NH2/NH-terminated β-Si3N4(0001) (6.0 and 6.0 nm⁻², respectively), reaction N-H* + PO(OMe)3 → N-PO(OMe)2* + MeOH (first ligand exchange), computational cell spanning 1.50 nm^2 by rev-vdW-DF2//r²SCAN+rVV10 (remark: r2SCAN+rVV10 missed its lab check on barriers) → intrinsic activation energy (adsorbed state to transition state) 1.53 eV, ΔE‡ relative to separated reactants 0.94 eV, ΔE‡_rev (adsorbed products → TS) 1.54 eV, overall E_a (max. rise from any state to a later state, incl. desorption) 1.53 eV
zinc-blende BP (F-43m), Cu on B's site, charge -2, no free-carrier scattering, 1e20 defects/cm³ by PBEsol (partly with r²SCAN force constants) + T-matrix and Boltzmann transport (remark: the same calculation in r2SCAN missed its lab check on dopants that give free carriers; from a small supercell, whose images affect the defect strongly) → lattice thermal conductivity κ_L at 300 K in the mass-only approximation for defect scattering 189 W/mK, LTC at 300 K with the defect modelled solely by changes in interatomic force constants 253 W/mK
non-crystalline In–Ga–Zn oxide with [In]:[Ga]:[Zn] = 1:3:6, O atom (neighbours Zn at 1.96 Å (which has 4 O), Zn at 1.97 Å (4 O), Ga at 2.01 Å (5 O), In at 2.13 Å (5 O)), sample 5, generated by quenching, no defect introduced, smeared by 1 eV, energy axis anchored to the peak position measured for ZnO by LAK with a full core hole on r²SCAN geometries (remark: such values missed their lab check; a learned potential made the glass) → oxygen K-edge XAS onset (0.25 Mb cross-section threshold) 532.09 eV, O K-edge XAS centroid (528–548 eV) 538.87 eV, O K-edge XAS peak position (1st of 5 peaks) 534.0 eV, energy of the 2nd of 5 maxima in the oxygen K-edge X-ray absorption spectrum 538.2 eV, oxygen K-edge NEXAFS peak position (3rd peak out of 5) 539.8 eV, O K-edge NEXAFS peak position (4th of 5) 542.1 eV
wurtzite AlN, Pd_{Al}, charge 0, spin 3/2, about C3v symmetry, nucleus: N with 4 Al at 1.89 to 1.91 Å, 3.07 Å from the atom with the most spin by DD-PBE0 on HSE06 geometries → isotropic hyperfine parameter A_iso of ¹⁴N 1.32 MHz, ¹⁴N anisotropic hyperfine constant b (A∥ = a + 2b) 0.43 MHz, quadrupolar coupling constant C_Q for nitrogen-14 0.10 MHz, Voronoi spin population of the atom 0.025 electrons